Calculated properties

* LaPS4 (I41/acd): r²SCAN+rVV10 bulk elastic modulus 40 GPa
* W2Mo5 (C2/m): r2SCAN meta-GGA DOS at the Fermi level 0.51 per eV per atom
* NH4NiWSe4 (P1): HSE06 hybrid DFT largest magnitude of the magnetisation integrated over one Ni-centred atomic sphere 0.91 μ_B
* Zr2InBi2 (P4/mbm): r²SCAN+rVV10 occupied Bi 6s band centre relative to E_F -11.27 eV, Bi 6p orbital occupancy per atom 3.4, occupied Bi 6p band centre relative to E_F -2.95 eV